Calculated properties

When BP (F-43m) with Be on 6.25% of the B sites (2.7×10²¹ cm⁻³) (periodic array of neutral dopants, at the undoped r2SCAN lattice) is calculated with DFT (r2SCAN) (remark: the same calculation in HSE06 missed its lab check), the rigid-band optical mass change on switching on spin-orbit coupling (undoped host at the same hole concentration) is 1 %.